Simulation summary

compound  space group  case  functional  incompressibility [GPa]
Nb₁₅Al₃Sn₂  P4₂/m, No. 84  -  r2SCAN meta-GGA  165
Y2Mn4GaGe3  Amm2  -  r2SCAN meta-GGA  85
Ni₂Pd₃Cu  P3̄m1, No. 164  -  r2SCAN meta-GGA  178
double perovskite Ba₂MgMoO₆  -  -  r2SCAN meta-GGA  134
MnAlSi  Fdd2, No. 43  -  r2SCAN meta-GGA  119
YSc(BO3)2  R-3  -  r2SCAN meta-GGA  161
LuCr₂Ga₄  I4/mmm, No. 139  -  DFT (PBEsol)  140
YPaO₄  I4₁/amd, No. 141  -  r2SCAN meta-GGA  210
Cr2TcO6  P42/mnm  -  r²SCAN+U  233
SrLuCuTe3  Cmcm  -  r²SCAN+rVV10  45
Mn₂FeNi₉  P3̄m1, No. 164  -  r2SCAN meta-GGA  199
BeSiN2  Cm  -  r2SCAN meta-GGA  230
PdTl₆Te₂  Fm3̄m, No. 225  -  r²SCAN+rVV10  37
ScSiO₂N  Pna2₁, No. 33  -  r2SCAN meta-GGA  170
Ni₃Fe₆TeO₁₅  R3, No. 146  -  r²SCAN+U  201
Mg₆CoRu₃  R32, No. 155  -  r2SCAN meta-GGA  98
CaY₂H₆  Immm, No. 71  -  r2SCAN meta-GGA  70
CaCrSb  P6̄2m, No. 189  -  r²SCAN+rVV10  57
GaMoO3  R-3  -  r²SCAN+U  217
ScIr6Sn  Fm-3m  -  r2SCAN meta-GGA  275
Co7H  R-3m  -  r2SCAN meta-GGA  205
Ga₆AlAs₇  I4̄m2, No. 119  -  r2SCAN meta-GGA  73
SrScIO₆  P312, No. 149  -  r2SCAN meta-GGA  92
MnFe  P4/nmm, No. 129  -  r2SCAN meta-GGA  89
Ta2NbCo9  P-3m1  -  r2SCAN meta-GGA  247
CrNb₆O₇  R3̄, No. 148  -  r2SCAN meta-GGA  246
MgNiMnO₄  C2/c, No. 15  -  r²SCAN+U  144
Be₈SiC₅  P4̄m2, No. 115  -  r2SCAN meta-GGA  210
TiCrC₂  P6₃/mmc, No. 194  spin-unpolarized  r2SCAN meta-GGA  308
Nb₃Al₂C  P4₁32, No. 213  -  r2SCAN meta-GGA  199
CsFeI₃  C2/c, No. 15  -  r²SCAN+U+rVV10  16
Li9ZnFe10Se12S8  I-4  -  r²SCAN+U+rVV10  43